Calculated properties

formula	symmetry	system	method	remark	surface energy [J/m2]
(10-10) delta-AuSn surface	P6_3/mmc	3.8 Å film	PBE+D3(BJ)	doubtful: it includes the strain energy of another functional's geometry	0.82
(11-20) TiS surface	P-6m2	6.4 Å film	DFT-LDA	-	2.10